{"compound": "barium lead zirconium oxide (BaPbZr2O6)", "space_group": "#25", "system": "under biaxial strain of -1.5% in the (100) plane", "method": "MACE-MPA-0 (machine-learned potential)", "cell volume per atom [A^3/atom]": 15.0}
{"compound": "Ni-Cu compound NiCu5", "space_group": "#12", "method": "DFT (PBE)", "average DOS within approximately ±0.2 eV of the Fermi level [states/eV per atom]": 0.413}
{"compound": "rock-salt AgCl", "method": "WC", "hole effective mass (harmonic mean over directions) [mₑ]": 0.712}
{"compound": "zirconium platinum sulfide (ZrPtS4)", "space_group": "#10", "system": "under biaxial strain of -0.75% in the (100) plane", "method": "rev-vdW-DF2", "hole effective mass (harmonic mean over directions) [mₑ]": 0.576, "E_strain [meV per atom]": 1.084, "mean biaxial stress (tension positive) [GPa]": -1.063}